[HISS] interstitial O near the interface of monoclinic HfO2(001) on amorphous SiO2, 0.1 Å into the monoclinic HfO2 from interface 1, bonded to 1 O at charge +2, bonded to 2 Si at charge -2, Fermi level at the VBM of monoclinic HfO2, against O2 molecules (remark: one site in one model; its depth differs with its charge; not checked against measurements): formation energy of the +1 charge state = -0.77 eV
[HSE06] O_i in a-Ga-Zn-O (Ga:Zn = 1:1), site adopting a peroxide structure at charge 0, where one O sits 1.92 and 1.93 Å from two Ga and the other 2.04 and 2.13 Å from two Zn, electron chemical potential at the CBM, energies relative to ½O2 (remark: a learned potential made the glass; not checked against measurements, and a related check on crystals missed; one site in one model; may include the glass's own relaxation): energy required to form the defect in charge state 0 = 1.18 eV
[r²SCAN+rVV10//rev-vdW-DF2] CC(O)CHC(O)O/Pt(111) adsorption system (remark: the same calculation in rev-vdW-DF2 missed its lab check): ΔE_form with CH4, H2O and H2 gases as the energy reference = 7.32 eV
[HSE06+D3(BJ)] interstitial oxygen near the interface between amorphous Al2O3 and monolayer MoS2, 5.5 Å into the amorphous Al2O3 from interface 1, bonded to 2 Al + 1 O at charge +1, bonded to 3 Al at charge -2, Fermi level at the VBM of monolayer MoS2, against O2 molecules (remark: one site in one model; not converged with the cell's size; its depth differs with its charge; not checked against measurements): formation energy of the -2 charge state = 2.39 eV
[HISS] Al replacing Si near the interface of SiO2 on the polar Al0.25Ga0.75N surfaces, 1.9 Å into the amorphous SiO2 from interface 2, the N face, (000-1), of Al0.25Ga0.75N against SiO2, at a site bonded to 1 N + 3 O, Fermi level at the VBM of Al0.25Ga0.75N, against fcc Al and Si (remark: one site in one model; a hybrid's energy for a metal is a doubtful reference; not checked against measurements): formation energy of the 0 charge state = 1.12 eV, formation energy of the -1 charge state = 2.94 eV
[RPBE//rev-vdW-DF2] NH2NH adsorbed on Cl-precovered Ru(0001) with 5.9 Cl atoms per nm², lateral cell area: 1.02 nm² (remark: the same calculation in rev-vdW-DF2 missed its lab check on clean surfaces): formation energy w.r.t. NH3(g) + H2(g) = 1.52 eV, shift in adsorption energy vs. the clean surface (positive if weaker) = 0.44 eV
[r2SCAN] a Ga vacancy near the interface of SiO2 on GaN(1-100), 6.3 Å into the GaN from interface 1, at a site bonded to 4 N, Fermi level at the VBM of GaN, against α-Ga (remark: one site in one model; the defect moves or rebonds away from this site; not checked against measurements): formation energy of the +4 charge state = 7.52 eV, formation energy of the +3 charge state = 6.99 eV, formation energy of the +2 charge state = 7.36 eV
[rev-vdW-DF2] Ni(CH2CHCH2)Cp adsorbed on Ni/Si-terminated NiSi(010) (axes b < a < c) (remark: this method missed its lab check): formation energy relative to gaseous Ni(CH2CHCH2)Cp = -2.67 eV
[rev-vdW-DF2] Zr(MeCp)2(CH3) adsorbed on Al-terminated D023-ZrAl3(110) (remark: this method missed its lab check; some starts fell apart, so it may be short-lived): formation energy, ΔE_form, using solid Zr, CH4 gas and H2 gas as references = 9.90 eV
[r²SCAN+rVV10//rev-vdW-DF2] AlCl2 adsorbed on Al-terminated Ni2Al3(10-11) (remark: the same calculation in rev-vdW-DF2 missed its lab check): formation energy, ΔE_form, using solid Al, HCl gas and H2 gas as references = -3.41 eV
[r²SCAN+rVV10//rev-vdW-DF2] CHCHCHC adsorbed on Al/Cu-terminated η2-CuAl(001) (axes b < c < a) (remark: the same calculation in rev-vdW-DF2 missed its lab check): formation energy w.r.t. CH4(g) + H2(g) = 5.84 eV
[r2SCAN] gallium on the arsenic site near the HfO2/GaAs(110) interface, 1.1 Å into the GaAs from interface 1, the upper (110) face of GaAs against HfO2, at a site bonded to 3 Ga + 1 Hf, Fermi level at the VBM of GaAs, against α-Ga and grey As (remark: one site in one model; not checked against measurements): formation energy of the +2 charge state = 2.55 eV, formation energy of the +1 charge state = 1.96 eV, formation energy of the 0 charge state = 1.60 eV
[RPBE//rev-vdW-DF2] CH2C(CH2)NH* on Hf/N-terminated HfN(100) (remark: the same calculation in rev-vdW-DF2 missed its lab check): ΔE_form with CH4, NH3 and H2 gases as the energy reference = 2.84 eV
[DD-PBE0] Cl_O in amorphous In-Ga-Zn-O (In:Ga:Zn = 5:1:3), parent site O, CN = 3: Zn 1.99 Å, In 2.05 Å, In 2.09 Å, Fermi level: CBM, references: ½Cl2, ½O2 (remark: a learned potential made the glass; not checked against measurements; one site in one model; includes a lasting rearrangement of the glass): energy required to form the defect in charge state +1 = 0.98 eV
[PBEsol on r²SCAN geometries] ruthenium silicide (RuSi) (Pm-3m), neutral Ru vacancy defect, chemical-potential range limited by precipitation of the pure elements or by vacancies forming spontaneously, without other compounds as competing phases (remark: not checked against measurements): formation energy under Ru-rich conditions = 1.52 eV, formation energy under Si-rich conditions = 0.60 eV
[r2SCAN] interstitial F near the interface of HfO2/SiO2 on Si(001) (model 2), 0.2 Å into the amorphous SiO2 from interface 3, the second interface of SiO2 with HfO2, bonded to 1 Hf at charge -1, Fermi level at the VBM of Si, against F2 molecules (remark: one site in one model; not checked against measurements): formation energy of the -1 charge state = -3.28 eV
[HSE06] O monovacancy close to the am-SiO2/beta-Ga2O3(010) heterointerface, 5.8 Å into the amorphous SiO2 from interface 1, at a site bonded to 2 Si, Fermi level at the VBM of β-Ga2O3, against O2 molecules (remark: one site in one model; includes a wider rearrangement of the stack; not converged with the cell's size; not checked against measurements): formation energy of the +2 charge state = 0.57 eV
[r²SCAN+rVV10//rev-vdW-DF2] HCO adsorbed on Mo(110) precovered with 1.1 PhMe per nm², lateral cell area: 1.75 nm² (remark: the same calculation in rev-vdW-DF2 missed its lab check on clean surfaces): ΔE_form with CH4, H2O and H2 gases as the energy reference = 0.23 eV
[r2SCAN] Zn on Hf's site near the interface of amorphous HfO2 on amorphous InGa3Zn2O8, 1.3 Å into the amorphous HfO2 from interface 2, at a site bonded to 6 O, Fermi level at the VBM of amorphous InGa3Zn2O8, against hcp Zn and hcp Hf (remark: one site in one model; not converged with the cell's size; not checked against measurements): formation energy of the -2 charge state = 10.63 eV
[r²SCAN+rVV10//rev-vdW-DF2] WF on Si-terminated tetragonal WSi2(112) with 9.6 preadsorbed F atoms per nm², lateral cell area: 1.24 nm² (remark: the same calculation in rev-vdW-DF2 missed its lab check on clean surfaces; the surface itself rearranges; may include a further rebuilding of the surface): formation energy, ΔE_form, using solid W, HF gas and H2 gas as references = 0.06 eV, shift in adsorption energy vs. the clean surface (positive if weaker) = 0.97 eV
[HISS] missing O atom near the interface of amorphous ZrO2 with amorphous SiO2, d = 5.7 Å into a-ZrO2 from interface 2, 3 Zr nearest neighbors, EF − EV(a-ZrO2) = 0, O2-molecule chemical potential (remark: one site in one model; not checked against measurements): formation energy of the +1 charge state = 2.55 eV, formation energy of the 0 charge state = 6.64 eV, formation energy of the -1 charge state = 11.98 eV, formation energy of the -2 charge state = 17.48 eV
[r²SCAN+rVV10//rev-vdW-DF2] SiH2CH3* on CH2CHCH2-precovered Ni-terminated δ-Ni2Si(100) (cell axes ordered b < a < c, 2.9 CH2CHCH2 per nm²), lateral cell area: 1.05 nm² (remark: the same calculation in rev-vdW-DF2 missed its lab check on clean surfaces; the layer rearranges into a higher form than its reference, and a lower one may exist): ΔE_form with CH4, SiH4 and H2 gases as the energy reference = -1.05 eV, shift in adsorption energy vs. the clean surface (positive if weaker) = 0.99 eV
[HSE06] aluminum on the gallium site near the Al2O3/GaN(0001) interface, 0.8 Å into the GaN from interface 1, the Ga face, (0001), of GaN against Al2O3, at a site bonded to 3 N + 1 O, Fermi level at the VBM of GaN, against fcc Al and α-Ga (remark: one site in one model; a hybrid's energy for a metal is a doubtful reference; not checked against measurements): formation energy of the 0 charge state = -1.97 eV
[RPBE//rev-vdW-DF2] SiH3 on the Si-terminated (110) surface of Mo3Si precovered with 8.9 Cl/nm², lateral cell area: 1.35 nm² (remark: the same calculation in rev-vdW-DF2 missed its lab check on clean surfaces; the layer rearranges into a higher form than its reference, and a lower one may exist): formation energy w.r.t. SiH4(g) + H2(g) = 1.58 eV, shift in adsorption energy vs. the clean surface (positive if weaker) = 2.25 eV
[rev-vdW-DF2] SiH2CH3 on the Si-terminated RhSi(011) surface (MnP type, axes b < a < c) with a precoverage of 12.6 Si per nm², lateral cell area: 1.58 nm² (remark: this method missed its lab check on clean surfaces; the search may have missed a lower arrangement of the layer): ΔE_form with CH4, SiH4 and H2 gases as the energy reference = -0.51 eV, shift in adsorption energy vs. the clean surface (positive if weaker) = 0.52 eV
[r2SCAN] interstitial C near the interface of Al2O3 on 4H-SiC(0001), 4.4 Å into the amorphous Al2O3 from interface 2, the C face, (000-1), of 4H-SiC against Al2O3, bonded to 1 Al + 2 O at charge +2, bonded to 3 Al + 1 O at charge -2, Fermi level at the VBM of 4H-SiC, against graphite (remark: one site in one model; includes a wider rearrangement of the stack; not converged with the cell's size; not checked against measurements): formation energy of the +1 charge state = 3.75 eV
[HSE06] near-interface V_O in a Hf0.5Zr0.5O2/SiO2/Si(001) heterostructure, 1.7 Å into the amorphous Hf0.5Zr0.5O2 from interface 2, the first interface of SiO2 with Hf0.5Zr0.5O2, at a site bonded to 3 Hf, Fermi level at the VBM of Si, against O2 molecules (remark: one site in one model; not checked against measurements): formation energy of the +1 charge state = 5.12 eV, formation energy of the 0 charge state = 5.76 eV
[HISS] C vacancy near the SiO2/4H-SiC(1-100) interface, 0.2 Å into the 4H-SiC from interface 2, at a site bonded to 1 O + 3 Si, Fermi level at the VBM of 4H-SiC, against graphite (remark: one site in one model; the defect moves or rebonds away from this site; not checked against measurements): formation energy of the +2 charge state = -3.46 eV
[HSE06] F at an interstitial site in amorphous In-Ga-Zn oxide (In:Ga:Zn = 1:1:2 at. ratio), mean over 3 sites with 1 In + 2 Zn around the defect's anion, Fermi level at the conduction band minimum, against ½F2 (remark: a learned potential made the glass; not checked against measurements): energy required to form the defect in charge state -1 = -3.44 eV
[r²SCAN+rVV10] interstitial oxygen near the interface between amorphous HfO2 and monolayer WS2, 0.3 Å into the monolayer WS2 from interface 1, bonded to 3 Hf at charge +1, bonded to 3 Hf at charge -2, Fermi level at the VBM of monolayer WS2, against O2 molecules (remark: one site in one model; its depth differs with its charge; not checked against measurements): formation energy of the -1 charge state = 1.13 eV, formation energy of the -2 charge state = 1.15 eV
[HISS] Hf substituting for Si near the interface of orthorhombic-phase Hf0.5Zr0.5O2(100) on amorphous SiO2, 2.1 Å into the amorphous SiO2 from interface 2, at a site bonded to 4 O, Fermi level at the VBM of orthorhombic Hf0.5Zr0.5O2, against hcp Hf and Si (remark: one site in one model; includes a wider rearrangement of the stack; its depth differs with its charge; a hybrid's energy for a metal is a doubtful reference; not checked against measurements): formation energy of the +2 charge state = -5.40 eV
[RPBE//rev-vdW-DF2] dmap adsorbed on Al/Ni-terminated NiAl(110) precovered with 2.4 dmap per nm², 1.64 nm² cell, dmap: 1-dimethylamino-2-propoxide (remark: the same calculation in rev-vdW-DF2 missed its lab check on clean surfaces; the layer rearranges into a higher form than its reference, and a lower one may exist; the layer has a lower arrangement that the search missed): reaction energy of formation from gaseous CH4, H2O, NH3 and H2 = 6.35 eV